Calculated properties

amorphous Al2O3 with 7.2 OH/nm², reaction Ru(PhEt)(Et-chd) → Ru(PhEt)* + Et-chd (Ru(PhEt)(Et-chd) = (1-ethyl-1,4-cyclohexadiene)(ethylbenzene)ruthenium), 1.11 nm² periodic slab, gas held at 10 Pa / transition-state theory on rev-vdW-DF2//r2SCAN+rVV10 (remark: this method missed its lab check on sticking probabilities; a lower path may exist; an upper limit; from a constrained structure, not a true saddle; one patch of a glass that a learned potential made; the slab has a lower form; with estimated vibrations) / log10 of the reaction probability per collision (250 °C) -21.2
bare Ru(0001) slab, reaction HfCp(NMe2)3 → C11H22HfN3* + H* (by C-H scission; HfCp(NMe2)3 = (cyclopentadienyl)tris(dimethylamido)hafnium) at a full inhibitor layer of (dimethylamino)trimethylsilane (bound by SiMe3(NMe2) → SiC5H14N* + ½ H2; 1.9 per nm²), 1.57 nm² periodic slab model / rev-vdW-DF2//r2SCAN+rVV10 (remark: not checked against measurements; an unconfirmed saddle; the inhibitors move aside, over an unknown barrier) / activation barrier (from the adsorbed state) 1.30 eV